ZrAuZn2 (Fm-3m) by HSEsol+SOC -> calculated band gap 0.00 eV
orthorhombic V4ReMo3 (#69) by DFT (PBEsol) -> Debye temperature derived from elastic moduli 447.1 K